With r2SCAN, we obtain for a Zn atom (neighbours O at 1.95, 1.96, 1.98 and 2.09 Å; nearest metal Zn at 2.89 Å; 2.54 Å from the defect) at interstitial H (charge +1; as a hydroxyl; nearest metals Zn at 2.5 Å, In at 2.6 Å, Zn at 2.6 Å, Ga at 2.7 Å and Zn at 2.9 Å) in low-density amorphous structure of InGaZnO4 at 5.53 grams per cubic centimetre (remark: such values missed their lab check; a learned potential made the glass; the structure isn't a minimum in HSE06; includes a lasting rearrangement of the glass) a QCC C_Q for Zn-67 of 26.0 MHz and an electric-field-gradient (EFG) asymmetry η of 0.77.